Calculated properties

Formula; System; Functional; Remark; Result
GaAlAs₂:Zn (P-4m2, [Zn] = 6.8×10²⁰ cm⁻³, 6.25% of Ga sites); long-range-ordered alloy, regularly spaced neutral dopants, constrained to the pristine r2SCAN cell, no SO coupling; HSE06 on r2SCAN geometries; this method missed its lab check; "theoretical change in the band gap (undoped host with as many holes in jellium) -0.014 eV; rise of the absorption edge (undoped host with as many holes in jellium) 0.247 eV; optical effective mass (undoped host with as many holes in jellium) 0.468 m_e; unscreened plasma energy (undoped host with as many holes in jellium) 1.42 eV"
diamond (Fd-3m) with B on 3.12% of the C sites (5.5×10²¹ cm⁻³); periodic array of neutral dopants, at the undoped r2SCAN lattice, no spin-orbit coupling; TASK on r2SCAN geometries; the same calculation in HSE06 missed its lab check; "theoretical change in the band gap (undoped host with as many holes in jellium) 0.052 eV; optical effective mass (undoped host with as many holes in jellium) 0.500 m_e; unscreened plasma energy (undoped host with as many holes in jellium) 3.91 eV"
Cd-substituted GaP (F-43m, 1.56% Cd occupancy on the Ga site, 3.9×10²⁰ cm⁻³); neutral dopants arranged periodically, fixed undoped r2SCAN cell, without spin-orbit interaction; TASK on r2SCAN geometries; the same calculation in HSE06 missed its lab check; "theoretical change in the band gap (undoped host with as many holes in jellium) 0.012 eV; optical effective mass (undoped host with as many holes in jellium) 0.424 m_e; unscreened plasma energy (undoped host with as many holes in jellium) 1.12 eV"
Cl-doped wurtzite CdS (P6₃mc) with 6.25% of the S sites replaced by Cl (1.2×10²¹ cm⁻³); neutral dopants in a periodic supercell, lattice constants fixed at the undoped r2SCAN+rVV10 values, without SOC; LAK on r2SCAN geometries; the same calculation in HSE06 missed its lab check; "theoretical change in the band gap (undoped host with as many electrons in jellium) -0.003 eV; rise of the absorption edge (undoped host with as many electrons in jellium) 1.518 eV; optical effective mass (undoped host with as many electrons in jellium) 0.509 m_e; unscreened plasma energy (undoped host with as many electrons in jellium) 1.84 eV"
N-substituted ZnSe (F-43m, 3.12% N occupancy on the Se site, 6.9×10²⁰ cm⁻³); neutral dopants arranged periodically, fixed undoped r2SCAN cell, without spin-orbit interaction; LAK on r2SCAN geometries; the same calculation in HSE06 missed its lab check; "theoretical change in the band gap (undoped host with as many holes in jellium) 0.013 eV; rise of the absorption edge (undoped host with as many holes in jellium) 0.282 eV; optical effective mass (undoped host with as many holes in jellium) 0.721 m_e; unscreened plasma energy (undoped host with as many holes in jellium) 1.15 eV"
BP (space group F-43m) doped with Se to 2.7×10²¹ cm⁻³ (6.25% substitution of P); neutral dopants arranged periodically, fixed undoped r2SCAN cell, without spin-orbit interaction; TASK on r2SCAN geometries; the same calculation in HSE06 missed its lab check; "theoretical change in the band gap (undoped host with as many electrons in jellium) -0.038 eV; optical effective mass (undoped host with as many electrons in jellium) 0.416 m_e; unscreened plasma energy (undoped host with as many electrons in jellium) 2.98 eV"
Mo-site-doped 2H-MoS₂ (P63/mmc) with an atomic ratio Re/(Mo + Re) of 4.17% (7.7×10²⁰ cm⁻³); layered crystal in bulk form, neutral dopant superlattice, r2SCAN+rVV10 cell parameters of the undoped host, SOC excluded; TASK on r2SCAN+rVV10 geometries; "the same calculation in HSE06 missed its lab check; the band edge that is followed isn't the host's outermost in this method"; theoretical change in the band gap (undoped host with as many electrons in jellium) -0.008 eV
GaAs (space group F-43m) doped with Ca to 1.4×10²¹ cm⁻³ (6.25% substitution of Ga); neutral dopants arranged periodically, fixed undoped r2SCAN cell, without spin-orbit interaction; HSE06 on r2SCAN geometries; this method missed its lab check; "theoretical change in the band gap (undoped host with as many holes in jellium) -0.024 eV; rise of the absorption edge (undoped host with as many holes in jellium) 0.633 eV; optical effective mass (undoped host with as many holes in jellium) 0.429 m_e; unscreened plasma energy (undoped host with as many holes in jellium) 2.10 eV"
Be-substituted InSb (F-43m, 6.25% Be occupancy on the In site, 9.0×10²⁰ cm⁻³); neutral dopants in a periodic supercell, lattice constants fixed at the undoped r2SCAN+rVV10 values, without SOC; HSE06 on r2SCAN geometries; this method missed its lab check; "theoretical change in the band gap (undoped host with as many holes in jellium) -0.018 eV; rise of the absorption edge (undoped host with as many holes in jellium) 0.593 eV; optical effective mass (undoped host with as many holes in jellium) 0.394 m_e; unscreened plasma energy (undoped host with as many holes in jellium) 1.78 eV"
Ge-doped cubic BN (F-43m) with 3.12% of the B sites substituted (2.7×10²¹ cm⁻³); neutral dopants arranged periodically, fixed undoped r2SCAN cell, without spin-orbit interaction; TASK on r2SCAN geometries; the same calculation in HSE06 missed its lab check; "theoretical change in the band gap (undoped host with as many electrons in jellium) -0.060 eV; optical effective mass (undoped host with as many electrons in jellium) 0.418 m_e; unscreened plasma energy (undoped host with as many electrons in jellium) 2.96 eV"
substitutionally I-doped w-CdS (P6₃mc), I_S at 2.78% site fraction of the S sublattice, 5.5×10²⁰ cm⁻³; neutral dopants in a periodic supercell, lattice constants fixed at the undoped r2SCAN+rVV10 values, without SOC; TASK on r2SCAN geometries; the same calculation in HSE06 missed its lab check; "theoretical change in the band gap (undoped host with as many electrons in jellium) -0.049 eV; rise of the absorption edge (undoped host with as many electrons in jellium) 0.926 eV; optical effective mass (undoped host with as many electrons in jellium) 0.394 m_e; unscreened plasma energy (undoped host with as many electrons in jellium) 1.39 eV"
AlAs (space group F-43m) doped with Si to 1.4×10²¹ cm⁻³ (6.25% substitution of As); neutral dopants arranged periodically, fixed undoped r2SCAN cell, without spin-orbit interaction; TASK on r2SCAN geometries; the same calculation in HSE06 missed its lab check; "theoretical change in the band gap (undoped host with as many holes in jellium) 0.056 eV; optical effective mass (undoped host with as many holes in jellium) 0.579 m_e; unscreened plasma energy (undoped host with as many holes in jellium) 1.80 eV"